AgCsS₃(110) (C2/c), thickness t = 10.3 Å by HSE06 (remark: doubtful: a label or description may not fit the structure that was computed) → calculated band-gap energy 2.6 eV